| Compound | Space group | System | Theory | Absorption edge at α = 10 μm⁻¹ [eV] | Reflectivity R(λ = 589 nm) [%] | n at 589 nm | Optical extinction coefficient at a wavelength of 589 nm | n at 193 nm | Optical extinction coefficient at a wavelength of 193 nm | expt. |
|---|---|---|---|---|---|---|---|---|---|---|
| LaAlTa2O8 | P2 | - | HSE06 | 5.680 | 13.47 | 2.159 | 0.000 | 3.017 | 0.816 | - |
| molybdenum disilicide | P6422, No. 181 | using the TaSi2 cell parameters | PBEsol | 1.017 | 49.99 | 4.556 | 2.360 | 1.806 | 3.733 | unstrained MoSi2 (C11b, I4/mmm): refractive index = 3.684 (single crystal, at 400 nm, in the basal plane, ellipsometry) |
| copper gallium telluride | P-4m2, No. 115 | - | HSE06 | 1.924 | 30.80 | 3.356 | 0.652 | 1.660 | 2.427 | CuGaTe2 (I-42d): refractive index = 2.83 (at 2480 nm) |
| ruthenium(VIII) oxide | C2/c, No. 15 | +1.5% strain along the [100] axis, no transverse cell relaxation | r2SCAN+D3(BJ) | 2.821 | 22.82 | 2.829 | 0.000 | 1.764 | 1.459 | - |
| carbon dioxide | R-3m, No. 166 | at p = 1 GPa | rVV10 | 7.482 | 6.151 | 1.660 | 0.000 | 2.072 | 0.000 | CO2 (cubic) at ambient pressure: refractive index = 1.4 (at 589 nm, solid CO2) |
| PoBiBr | P3m1 | - | HSE06+D3 | 2.178 | 36.04 | 3.960 | 0.405 | 0.640 | 1.677 | - |
| 2H beta-gallium(II) selenide | - | ε_[0001] = +1%, uniaxial | LDA | 2.662 | 28.95 | 3.324 | 0.127 | 2.133 | 2.302 | unstrained GaSe (phase not stated): refractive index = 3 (at 514 nm, coarsely rounded value) |
| 2H-YCuO2 | P63/mmc, No. 194 | ε_biax = -1.5% in the (0001) plane | r2SCANh | 3.925 | 13.36 | 2.152 | 0.000 | 1.728 | 0.435 | - |
| Sr2HfPtO6 | Fm-3m, No. 225 | - | PBEsol | 4.018 | 16.67 | 2.380 | 0.006 | 2.601 | 1.727 | - |
| orthorhombic calcium zirconium oxide | Pnma, No. 62 | +1.6% strain along the [010] axis, no transverse cell relaxation | r2SCAN | 4.888 | 12.78 | 2.113 | 0.000 | 2.501 | 1.313 | unstrained CaZrO3 (orthorhombic perovskite, Pnma): refractive index = 2.05 (at 589 nm, least principal value) |
| Pb2CuInO3S | P4/nmm, No. 129 | - | M06-SX | 2.683 | 23.31 | 2.858 | 0.153 | 2.289 | 1.845 | - |
| Cs2PbZn2S4 | C2/m | +1.6% biaxial strain in the (001) plane | revPBE0 | 4.369 | 15.12 | 2.273 | 0.000 | 2.230 | 1.544 | - |
| CdZnPbO4 | P2/m | on the lattice of CdZnSnO4 | PBEsol | 2.224 | 20.57 | 2.580 | 0.421 | 2.255 | 1.125 | - |
| SrCu2GeS4 | I-42m, No. 121 | using the CaCu2GeS4 cell parameters | RS-DDH | 3.191 | 21.02 | 2.693 | 0.000 | 2.316 | 1.270 | - |
| Hf2ZrSiSe8 | P-42m, No. 111 | - | HSE12s | 1.341 | 36.19 | 3.930 | 0.575 | 1.671 | 2.217 | - |
| Hf2TeSeH2Br2 | Pm, No. 6 | - | DD-RSH-CAM | 2.889 | 24.64 | 2.971 | 0.000 | 2.266 | 2.036 | - |
| Pb5GeO8 | P-1 | on the lattice of SnPb5O8 | LAK | 2.905 | 18.59 | 2.516 | 0.000 | 1.628 | 1.439 | - |
| strontium stannate | P4/mbm, No. 127 | using the CaSnO3 cell parameters | PBEsol | 3.975 | 13.31 | 2.149 | 0.000 | 2.629 | 0.661 | - |
| Zn4HfGeO8 | C2/m | - | r2SCAN | 4.574 | 12.13 | 2.069 | 0.000 | 2.355 | 0.750 | - |
| BaZn2As2 | P-3m1, No. 164 | ε_biax = +2% in the (0001) plane | revTPSS | 1.450 | 41.35 | 3.859 | 1.646 | 1.010 | 2.251 | - |
| ordered Be3Cd0.5Hg0.5Se4 | F-43m, No. 216 | using the Be6CdHgS8 cell parameters | PBEsol | 3.019 | 26.64 | 3.131 | 0.076 | 2.803 | 2.629 | - |
| 3R-silver aluminum oxide | - | - | HLE16 | 3.743 | 12.46 | 2.091 | 0.000 | 1.235 | 1.028 | - |
| CuAu-ordered copper indium sulfide | P-4m2, No. 115 | - | LAK | 2.049 | 23.51 | 2.772 | 0.517 | 2.244 | 1.676 | CuInS2 (chalcopyrite, I-42d): refractive index = 2.6 |
| lead metaniobate | Pmma, No. 51 | - | r2SCAN | 3.256 | 19.98 | 2.616 | 0.000 | 1.496 | 1.415 | PbNb2O6 (changbaiite, R3m): refractive index = 2.476 (at 589 nm, along c) |